DFT results

Mg2SeS (R-3m, rhombohedral), (10-14) surface, Mg2SeS-terminated, with Mg2SeS beneath
functional: r²SCAN
Mg surface-atom displacement along the outward normal, referenced to the slab center: -0.14 angstrom
S surface-atom displacement along the outward normal, referenced to the slab center: -0.01 angstrom
Se surface-atom displacement along the outward normal, referenced to the slab center: 0.17 angstrom

ilmenite SnCdO3 (R-3, rhombohedral), (10-14) surface, O-terminated, with 2 O beneath
functional: r²SCAN
O surface-atom displacement along the outward normal, referenced to the slab center: -0.05 angstrom

Ta2La2BaN6 (I4/mmm, tetragonal), (101) surface, terminated by a half-occupied layer of Ba, with N beneath
functional: r²SCAN
Ba surface-atom displacement along the outward normal, referenced to the slab center: -0.04 angstrom

Ba5P4 (Pnma, orthorhombic), (100) surface, terminated by 2 Ba, with 2 Ba and P beneath
functional: r2SCAN+rVV10
Ba surface-atom displacement along the outward normal, referenced to the slab center: -0.31 angstrom

AlInZn2La (I-4m2, tetragonal), (112) surface, Zn-terminated, with LaInAl beneath
functional: r²SCAN
Zn surface-atom displacement along the outward normal, referenced to the slab center: -0.20 angstrom

Sb2Se3 (C2/m), (20-1) surface, ending in SbSe over Se and Sb
functional: r2SCAN+rVV10
Sb surface-atom displacement along the outward normal, referenced to the slab center: -0.09 angstrom
Se surface-atom displacement along the outward normal, referenced to the slab center: 0.36 angstrom

Hf5Ga2N3 (R-3m, rhombohedral), (01-12) surface, Ga-terminated, with Hf, Hf, N and HfN beneath
functional: r²SCAN
Ga surface-atom displacement along the outward normal, referenced to the slab center: -0.32 angstrom

Y4GeS3 (I4/mmm, tetragonal), (101) surface, terminated by a half-occupied layer of YS, with YS and YGe beneath
functional: r²SCAN
Y surface-atom displacement along the outward normal, referenced to the slab center: -0.19 angstrom
S surface-atom displacement along the outward normal, referenced to the slab center: 0.09 angstrom

RbYS2 (R-3m), (10-11) surface, ending in half a plane of Rb over S
functional: r2SCAN+rVV10
Rb surface-atom displacement along the outward normal, referenced to the slab center: 0.24 angstrom

PtNi3 (Pmmm, orthorhombic), (001) surface, terminated by a half-occupied layer of Ni, with Ni and Pt beneath
functional: r²SCAN
Ni surface-atom displacement along the outward normal, referenced to the slab center: -0.12 angstrom

michenerite (PdBiTe), (110) surface, terminated by a half-occupied layer of Te, with BiPd2Te beneath
functional: r2SCAN+rVV10
Te surface-atom displacement along the outward normal, referenced to the slab center: 0.04 angstrom

InHg2AgS4 (I-42m, tetragonal), (001) surface, terminated by a half-occupied layer of Hg, with 2 S beneath
functional: r2SCAN+rVV10
Hg surface-atom displacement along the outward normal, referenced to the slab center: -1.22 angstrom

ZrS3 (Cmcm, orthorhombic), (170) surface, S-terminated, with S, S, Zr, S and Zr beneath
functional: r2SCAN+rVV10
S surface-atom displacement along the outward normal, referenced to the slab center: 0.00 angstrom

NiAs-type BiNi (P6_3/mmc, hexagonal), (10-10) surface, Bi-terminated, with 2 Ni beneath
functional: r²SCAN
Bi surface-atom displacement along the outward normal, referenced to the slab center: -0.11 angstrom

TbTlSe2 (R-3m, rhombohedral), (10-110) surface, Se-terminated, with TlTb beneath
functional: r2SCAN+rVV10
Se surface-atom displacement along the outward normal, referenced to the slab center: -0.08 angstrom

TbTlS2 (R-3m, rhombohedral), (10-110) surface, S-terminated, with TlTb beneath
functional: r2SCAN+rVV10
S surface-atom displacement along the outward normal, referenced to the slab center: -0.09 angstrom

Ca2AlTaO6 (P21/c), (10-1) surface, ending in 2 O over O
functional: r²SCAN
O surface-atom displacement along the outward normal, referenced to the slab center: -0.23 angstrom

full-Heusler AlNbFe2 (Fm-3m, cubic), (110) surface, AlNbFe2-terminated, with AlNbFe2 beneath
functional: r²SCAN
Fe surface-atom displacement along the outward normal, referenced to the slab center: -0.14 angstrom
Nb surface-atom displacement along the outward normal, referenced to the slab center: 0.01 angstrom
Al surface-atom displacement along the outward normal, referenced to the slab center: 0.08 angstrom

Mg2Ba2P3 (C2/m, monoclinic), (100) surface, Ba-terminated, with P beneath
functional: r2SCAN+rVV10
Ba surface-atom displacement along the outward normal, referenced to the slab center: -0.31 angstrom

PdCs2H4 (P4_2/mnm, tetragonal), (101) surface, Cs-terminated, with 2 H beneath
functional: r2SCAN+rVV10
Cs surface-atom displacement along the outward normal, referenced to the slab center: -0.01 angstrom

CuCa5O6 (C2/m, monoclinic), (111) surface, Ca2O2-terminated, with CaCuO2 beneath
functional: r²SCAN
Ca surface-atom displacement along the outward normal, referenced to the slab center: 0.05 angstrom

Sn8Fe7 (P2/m, monoclinic), (100) surface, terminated by a half-occupied layer of Fe, with Sn beneath
functional: r²SCAN
Fe surface-atom displacement along the outward normal, referenced to the slab center: -0.20 angstrom

AgNi4Zr (F-43m, cubic), (100) surface, terminated by a half-occupied layer of Ag, with 2 Ni beneath
functional: r²SCAN
Ag surface-atom displacement along the outward normal, referenced to the slab center: -0.10 angstrom

CdNi4Tm (F-43m, cubic), (100) surface, terminated by a half-occupied layer of Tm, with 2 Ni beneath
functional: r²SCAN
Tm surface-atom displacement along the outward normal, referenced to the slab center: -0.26 angstrom